adsorbate-free Rh (111) facet, C atom (in CH3; bonded to 3 H, and to 3 Rh of the surface) of reacted AlMe2(OiPr) (split into C4H10AlO (on Rh) and CH3 (on Rh)), adsorption density 1.01 nm⁻² by r2SCAN ΔSCF on r2SCAN+rVV10 geometries (remark: not checked against measurements; other products may be lower) -> core-level C 1s binding-energy shift (relative to C bonded to 3 H and Al in gaseous AlMe2(OiPr), after adding the adsorbate-free surface's work function) -0.36 eV
monoclinic ZrO2 (P21/c), Sr on Zr's site next to a vacancy of O, charge -1, spin 1/2, on the O site with 3 Zr at a mean 2.09 Å, about C1 symmetry, nucleus: O with 3 Zr at 2.07 to 2.15 Å, 2.15 Å from the atom with the most spin by HSE06 (remark: the sign means little, as η is near 1) -> quadrupole coupling eQVzz/h of ¹⁷O 0.81 MHz, field-gradient asymmetry η 0.99
monoclinic hafnia (P2₁/c), defect pair of a lutetium-for-hafnium substitution and a titanium-for-hafnium substitution, lowest-energy structure taken separately for each charge by HSEsol (remark: the supercell may bias an open shell's anisotropy; not checked against measurements) -> lowest principal value of the elastic dipole (positive if it expands the crystal) (charge +1, Fermi level at the valence band top) -3.2 eV, middle principal value of the elastic dipole (positive if it expands the crystal) (charge +1, Fermi level at the valence band top) -1.5 eV, highest principal value of the elastic dipole (positive if it expands the crystal) (charge +1, Fermi level at the valence band top) 1.8 eV
AlN (aluminum nitride) (P6₃mc), S replacing N at a mixed edge–screw threading dislocation with an a+c Burgers vector, slip vector 1/3⟨11-23⟩, slip plane (1-100), line sense [0001], minimum-energy core found, single defect in a cell 10.0 Å long along the line by r2SCAN (remark: this method missed its lab check in Si; the core shifts or is rebuilt, so it depends on the defects' spacing; may not be converged with the cell's size) -> binding energy to the dislocation (positive if they attract, Fermi level at mid-gap, charge 0 at the core and +1 in the bulk) 2.60 eV, binding energy to the dislocation (positive if they attract, charge +1) 2.19 eV
bare MgO(100), band of the O-Si stretch of Si bonded to three C and O (one mode per cell) at the reacting site after the step SiMe3(NMe2) → SiMe3* + NMe2*, 1.4 nm² cell by rev-vdW-DF2 (remark: not checked against measurements; the product may have lower forms) -> infrared intensity (per cell, field normal to the surface) 43 km/mol
Ruddlesden-Popper Sr₄Ti₃O₁₀ with 4 Sr replaced by Ba per 2 formula units, lowest-energy arrangement found, stress-free, in I4/mmm, axes from the undistorted RP structure with a ≤ b by LDA (remark: the same calculation in PBEsol on the r2SCAN+rVV10 structure missed its lab check) -> optical permittivity along a 5.95, optical permittivity along b 5.95, optical permittivity along c 5.66
amorphous In-Zn mixed oxide with a molar In-to-Zn ratio of 5:1, In atom (with a share of the trapped electrons; neighbours O at 2.10, 2.13 and 2.21 Å; nearest metal Zn at 3.01 Å; 2.43 Å from the defect) at interstitial H (charge -1; as a hydroxyl; nearest metals In at 2.4 Å, In at 2.7 Å, In at 2.8 Å, In at 2.8 Å and Zn at 3.2 Å) by r2SCAN ΔSCF (remark: not checked against measurements; a learned potential made the glass; it may ionize in a larger cell; metals trap two of the electrons, and in HSE06 such forms are almost never as stable as charge +1; includes a lasting rearrangement of the glass; without the cell's charged background, about 0.2 eV higher per unit of positive charge) -> core-level In 3d binding-energy shift (relative to its element's mean in the defect-free film) -0.23 eV
N replacing O, plus added H, near the interface of an amorphous HfO₂ layer on amorphous InGa₃Zn₂O₈, 0.6 angstroms inside the InGa₃Zn₂O₈ (amorphous) from interface 1 by TASK (remark: one site in one model; the passivant doesn't stay bonded at the defect; includes a wider rearrangement of the stack; an unsure charge correction; the same calculation in HSE06 missed its lab check) -> transition level above valence band of amorphous InGa3Zn2O8 (+6/+5) 1.17 eV
Nb (Im-3m), V migration by the vacancy mechanism, path: the lowest for long-range travel, on Nb's site, paired with a vacancy of Nb by r2SCAN (remark: an unconfirmed saddle; the same calculation in PBEsol missed its lab check) -> migration volume (positive if pressure raises the barrier) 1.7 Å³, slope of the migration barrier with tensile biaxial strain in the (110) plane (minimum over orientations) -83 meV/%, slope of the migration barrier with tensile biaxial strain in the (110) plane (maximum over orientations) 66 meV/%, slope of the migration barrier with tensile strain under uniaxial stress along [100] -6 meV/%
zinc-blende CdTe (F-43m), Zn on Cd's site by r2SCAN+rVV10 with HSE06 band edges -> only stable charge 0.00 e
reactant complex of the gas-phase protolysis Cu(P(CH3)3)(acac) + HCOOH → Cu(P(CH3)3)(HCOO) + Hacac, singlet; Hacac: acetylacetone (enol), acac: acetylacetonate by ωB97X-D3(BJ) -> Cu-O distance (bond that the reaction breaks) 2.01 Å, Cu-O Mayer bond order (bond that the reaction breaks) 0.70, H-O distance (bond that the reaction breaks) 1.02 Å, H-O Mayer bond order (bond that the reaction breaks) 0.88, Cu-O distance (bond that the reaction forms) 3.58 Å, Cu-O Mayer bond order (bond that the reaction forms) 0.00
CH₄ on InP(100)-(2×2) whose top layer is P dimers, each capped by one H, coverage 0.72 × 10¹⁴ cm⁻², molecular state by ωB97M-V//r2SCAN+rVV10 (remark: not checked against measurements) -> adsorption energy (negative if bound) -0.25 eV
Si (silicon), defect pair of an aluminum substitutional and an interstitial nickel atom, Cs geometry, charge q = -1 by PBEsol at r2SCAN's lattice -> mean distance from Al to 2 Si neighbours (for the defect's Al, 64-site cell, one k-point) 2.392 Å
gas-phase DEA of TeH(hmds) with loss of a neutral bis(trimethylsilyl)aminyl radical to give TeH⁻, hmds: bis(trimethylsilyl)amido by PBE0-D3(BJ)//ωB97X-D3(BJ) (remark: not checked against measurements) -> thermochemical threshold energy at 0 K 0.27 eV
amorphous In-Ga-Zn oxide (In:Ga:Zn = 2:3:1), O atom (bonded to 2 Ga and 1 Zn; 3.11 Å from the defect) at interstitial H (charge +1; as a hydroxyl; nearest metals Ga at 2.4 Å, In at 2.5 Å, Ga at 2.5 Å, Ga at 2.8 Å and Ga at 3.0 Å) by LAK on r2SCAN geometries (remark: such values missed their lab check; a learned potential made the glass; includes a lasting rearrangement of the glass) -> quadrupole coupling C_Q of ¹⁷O 3.59 MHz
Si-Sn bond oxidation in an aqueous medium with HO₂⁻ as the oxidant (SiGeSn represented by a SiF₃-SnH₃ cluster), 3 additional explicit water molecules, 1 M etchant, stepwise oxidation by ωB97M-V/SMD//B3LYP-D4 (remark: this method missed its lab check) -> log10 of the Eyring rate per bond in s⁻¹ (25 °C, 1 mol/L of etchant) 5.6
the reaction chd* → cyclo[CH2CHCHCHCHCH]* + H* on Mo(110) precovered with 2.7 CH2CHCH2 per nm², 1.12 nm² cell, chd: 1,3-cyclohexadiene by r2SCAN+rVV10//rev-vdW-DF2 (remark: the same calculation in rev-vdW-DF2 missed its lab check on clean surfaces' barriers; the layer rearranges into a higher form than its reference, and a lower one may exist; any barrier to entering the layer is left out) -> energy of the transition state relative to the gas-phase reactant -1.86 eV
InGaZnO₄ (IGZO) (P2/m), defect pair of a nitrogen-for-oxygen substitution and a zinc antisite on the gallium site, cation-ordered cell, O site with 2 Ga + 2 Zn neighbours and average bond length 2.03 Å, M = 1 μB at charge -1, M = 0 μB at charge -2 by HISS (remark: the pair isn't bound at some charges; such barriers missed their lab check, and real ones can be far lower) -> classical capture barrier from the configuration-coordinate curves (electron capture at charge -1) 0.10 eV, Marcus capture barrier (electron capture at charge -1) 0.08 eV, classical capture barrier from the configuration-coordinate curves (hole capture at charge -2) 1.75 eV, Marcus capture barrier (hole capture at charge -2) 0.71 eV
amorphous In-Ga-Zn oxide (In:Ga:Zn = 4:1:1), O atom (bonded to 3 In; to 4 In without the defect; 3.28 Å from the defect) at interstitial H (charge -1; as a hydroxyl; nearest metals Zn at 2.4 Å, In at 2.5 Å, Zn at 2.7 Å, In at 2.8 Å and In at 3.0 Å) by LAK on r2SCAN geometries (remark: such values missed their lab check; a learned potential made the glass; it may ionize in a larger cell; metals trap two of the electrons, and in HSE06 such forms are almost never as stable as charge +1; the sign means little, as η is near 1) -> quadrupole coupling C_Q of ¹⁷O 3.70 MHz
Si₄O₅N₂ glass, reaction Si-N + HCl → Si-Cl + H-N of one molecule with one Si-N bond, TS, typical Si–N bond of 1.71 Å, attacked Si: 1 O, 3 N, leaving N: 3 Si at 113°, 119° to the bond by r2SCAN+rVV10 (remark: a learned potential made the glass; the highest of 2 saddles; the attacked bond doesn't fully break) -> imaginary wavenumber with the rest of the glass held still 909 cm-1, distance from the attacked Si to the leaving N 1.79 Å, distance from the attacked Si to the molecule's Cl 3.01 Å, distance from the molecule's Cl to the transferred H 1.76 Å, distance from the leaving N to the transferred H 1.24 Å
Al(CH₃)Cl₂ adsorbed on the Al-terminated Ni₂Al₃(10-11) surface by detailed balance with unit sticking on rev-vdW-DF2 (remark: this method missed its lab check on binding energies) -> log10 of the desorption rate constant in s⁻¹ (200 °C) -7.4, log10 of the desorption rate constant in s⁻¹ (300 °C) -3.2, log10 of the desorption rate constant in s⁻¹ (400 °C) -0.2
shorted PbZr₀.₅Ti₀.₅O₃-based FeCAP (P4mm phase, (001) orientation) with Cu(001) electrodes, 16 cation planes thick, ending in (Zr,Ti)O2 below and PbO above, ordered alloy, fcc Cu strained to fit the film, single domain, polarized away from the top interface by r2SCAN+rVV10 (remark: not checked against measurements) -> mean out-of-plane polar cation-anion offset in the bulk 0.42 Å
Al(C2H5)3Cl adsorbed on Al/Cu-terminated η2-CuAl(001) (axes b < c < a) by optB88-vdW//rev-vdW-DF2 (remark: the same calculation in rev-vdW-DF2 missed its lab check) -> formation energy (against Al(s), CH4(g), HCl(g) and H2(g)) 0.86 eV
amorphous In-Ga oxide (In:Ga = 1:1), O atom (bonded to 2 In and 1 Ga; 3.31 Å from the defect) at interstitial H (charge -1; as a hydroxyl; nearest metals Ga at 2.5 Å, In at 2.5 Å, In at 2.7 Å, In at 2.7 Å and In at 2.8 Å) by LAK on r2SCAN geometries (remark: such values missed their lab check; a learned potential made the glass; it may ionize in a larger cell; metals trap two of the electrons, and in HSE06 such forms are almost never as stable as charge +1; includes a lasting rearrangement of the glass) -> quadrupole coupling C_Q of ¹⁷O 5.07 MHz
amorphous In-Ga-Zn oxide (In:Ga:Zn = 1:1:2), Ga atom (bonded to 4 O; 3.97 Å from the defect) at an O vacancy (charge 0; the missing O was bonded to 1 Ga and 3 Zn; nearest metals Ga at 1.4 Å, Zn at 1.7 Å, Zn at 1.7 Å, Zn at 2.3 Å and Zn at 3.3 Å) by HSE06 on r2SCAN geometries (remark: such values missed their lab check; a learned potential made the glass; the sign means little, as η is near 1) -> quadrupole coupling C_Q of ⁷¹Ga 13.5 MHz
SiO₂(101) (α-cristobalite, 4.9 single silanols/nm²), band of the antisymmetric Hf-Cl stretch of Cl bonded to Hf (one mode per cell) at the reacting site after the step Zn-O-H* + HfCl4 → Zn-O-HfCl3* + HCl (earlier: ZnMe2 binds at O-H and loses Me as CH4, then H2O replaces the grafted group's Me with OH, releasing CH4), cell area 1.6 nm² by r2SCAN+rVV10 (remark: the product may have lower forms) -> mean length of the stretching bonds 2.328 Å, Cartesian force constant between the bond's two atoms (along the bond) 15.3 eV/Å²
O vacancy with added 2 F near the interface of SiO2 on Si0.75Ge0.25(001) strained to Si, 0.4 angstroms inside the SiO₂ (amorphous) from interface 1 by HISS (remark: one site in one model; one charge is only metastable; the same calculation in HSE06 missed its lab check) -> transition level above valence band of Si0.75Ge0.25 (+2/0) -0.62 eV
ordered Hf₀.₅Zr₀.₅O₂ (Pc), defect pair of a fluorine-for-oxygen substitution and a magnesium-for-hafnium substitution, spin-1/2 center of approximate C1 symmetry in the 0 charge state, on the O site bonded to 1 Hf and 2 Zr (mean bond length 2.11 Å), polar o-phase, Hf and Zr ordered on alternate (001) planes by r2SCAN on HSE06 geometries (remark: this charge is never the stable one) -> net spin on all the F atoms 0.00 electrons, net spin on all the Hf atoms -0.01 electrons, net spin on all the Mg atoms -0.01 electrons, net spin on all the O atoms 1.03 electrons, net spin on all the Zr atoms -0.02 electrons
gaseous NiCl2(C2H4), name: dichloro(ethylene)nickel by G0W0@ωB97X-D3(BJ)//ωB97X-D3(BJ) (remark: not checked against measurements) -> binding energy of occupied level 19 (counted from the highest, with levels of like energy grouped) 14.3 eV, binding energy of occupied level 20 (counted from the highest, with levels of like energy grouped) 14.5 eV, binding energy of occupied level 21 (counted from the highest, with levels of like energy grouped) 14.6 eV, binding energy of occupied level 22 (counted from the highest, with levels of like energy grouped) 15.1 eV, binding energy of occupied level 23 (counted from the highest, with levels of like energy grouped) 15.7 eV, binding energy of occupied level 24 (counted from the highest, with levels of like energy grouped) 15.9 eV
Ta (tantalum metal) (Im-3m), migration of the phosphorus interstitial, PH₃/H₂ atmosphere at 1 bar per gas, treated as a dilute solid solution with no compound precipitation by PBEsol + harmonic transition-state theory on rescaled r2SCAN geometries and vibrations (remark: not checked against measurements; beyond the dilute limit, so only a formal value) -> log10 of the permeability in atoms/(m s) (800 °C) 17.4
non-crystalline In–Ga–Zn oxide with [In]:[Ga]:[Zn] = 1:4:1, O atom (neighbours Ga at 1.85 Å (which has 4 O), Ga at 1.92 Å (5 O), Ga at 2.09 Å (5 O); 3.06 Å from the defect) at an O vacancy holding one H (charge +1; as H on metal; the missing O was bonded to 1 In, 1 Ga and 1 Zn; nearest metals Ga at 1.9 Å, In at 2.2 Å, Zn at 2.2 Å, Ga at 3.4 Å and Ga at 3.6 Å) by r2SCAN (remark: not checked against measurements; a learned potential made the glass; without the cell's charged background, about 0.2 eV higher per unit of positive charge; with the core hole its sign may differ) -> initial-state O 1s binding-energy shift (relative to its element's mean in the defect-free film) 0.34 eV, initial-state O 1s binding-energy shift (relative to the same atom without the defect) 0.50 eV
amorphous SrTiO3, reaction Ti-O + HF → Ti-F + H-O of one molecule with one Ti-O bond, at one 1.78 Å bond picked as typical, with the attacked Ti bonded to 4 O, and the leaving O to 1 Ti and 3 Sr at angles of 99°, 108° and 133° to the bond by r2SCAN+rVV10 (remark: a learned potential made the glass; the molecule splits at another bond first; the attacked bond doesn't fully break) -> calculated gap of the cell at Γ (in the product) 3.38 eV